Formula; Space group; observed; Theory; Bulk modulus B [GPa]
KNa2Cu2AgP2; P2/c; -; DFT (r2SCAN); 37
Be2ZnCdTe4; I-4; -; DFT (r2SCAN); 51
Ta3PtGa2C; Fd-3m; -; DFT (r2SCAN); 232
PbBe4TiO7; F-43m; -; DFT (r2SCAN); 209
Pt3Pd2Sr; P6/mmm; -; DFT (r2SCAN); 158
CdZnGe2O6; R-3; -; DFT (r2SCAN); 183
half-Heusler NiZrSi; -; -; DFT (r2SCAN); 157
Ti3N2; Immm; -; DFT (r2SCAN); 215
Si2P2H7; P-1; -; DFT (r2SCAN); 3
Zn3SbTe2; Cmc21; -; r²SCAN+rVV10; 51
Sn2TaTi2C2; R-3m; -; DFT (r2SCAN); 143
GaN3O6; R-3c; -; DFT (r2SCAN); 14
Ga4SrO7; P63/m; -; DFT (r2SCAN); 148
Ga4MgCaTe8; P-4; -; DFT (r2SCAN); 26
Ag2Cd7S8; I-4m2; -; r²SCAN+rVV10; 53
ZrSi; Cmcm; -; DFT (r2SCAN); 124
ZrMo2O8 (zirconium molybdate); P4/nnc; ZrMo2O8 (α, P-31c): bulk modulus 17 GPa; DFT (r2SCAN); 51
PbBaTe2; Fd-3m; -; DFT (r2SCAN); 36
Hf6SrCsN9; P312; -; DFT (r2SCAN); 145
CoMn15Ca8P16; P1; -; DFT (r2SCAN); 65
Heusler Co2FeSn; Fm-3m; -; DFT (r2SCAN); 182
MoSeCl; F-43m; -; r²SCAN+rVV10; 69
NaSiBO4; I-4; -; r²SCAN+rVV10; 105
YNbO4 (yttrium niobate); P2/c; -; DFT (r2SCAN); 162